First-principles data

crystal  symmetry  theory  result
Co1 Sc1 Si2 Zr1  C2/m, monoclinic  r²SCAN  11 component of the elastic stiffness tensor in Voigt notation 278 GPa; 12 component of the elastic stiffness tensor in Voigt notation 97.9 GPa; 13 component of the elastic stiffness tensor in Voigt notation 68.4 GPa; 22 component of the elastic stiffness tensor in Voigt notation 246 GPa; 23 component of the elastic stiffness tensor in Voigt notation 73.8 GPa; 33 component of the elastic stiffness tensor in Voigt notation 279 GPa
mullite-type Bi$_{2}$Ga$_{4}$O$_{9}$  -  r²SCAN  44 component of the elastic stiffness tensor in Voigt notation 68.4 GPa; 55 component of the elastic stiffness tensor in Voigt notation 45.3 GPa; 66 component of the elastic stiffness tensor in Voigt notation 77.3 GPa
Ca3 Se4 Y1  Cmmm, orthorhombic  r²SCAN+rVV10  11 component of the elastic stiffness tensor in Voigt notation 111 GPa; 12 component of the elastic stiffness tensor in Voigt notation 18.8 GPa; 13 component of the elastic stiffness tensor in Voigt notation 53.8 GPa; 22 component of the elastic stiffness tensor in Voigt notation 147 GPa; 23 component of the elastic stiffness tensor in Voigt notation 18.4 GPa; 33 component of the elastic stiffness tensor in Voigt notation 112 GPa
Mg1 Ni2 O4  I4$_{1}$/a, tetragonal  r²SCAN+U  16 component of the elastic stiffness tensor in Voigt notation 1.4 GPa